Calculated properties

## N2 adsorbate on Ir(111) with an existing adlayer of 1.9 C5H4Me per nm², simulation cell of 1.61 nm² in the surface plane
r2SCAN+rVV10//rev-vdW-DF2 results
remark: the same calculation in rev-vdW-DF2 missed its lab check on clean surfaces; the clean surface's cell may differ in width
change in adsorption energy relative to the clean surface (positive = weaker binding): 0.07 eV

## (CH3)2NNH2(ads) on Ru(0001) with an initial acetylacetonate coverage of 2.5 per nm², 1.59 nm² cell, acac: acetylacetonate
r2SCAN+rVV10//rev-vdW-DF2 results
remark: the same calculation in rev-vdW-DF2 missed its lab check on clean surfaces; the clean surface's cell may differ in width
change in adsorption energy relative to the clean surface (positive = weaker binding): 0.86 eV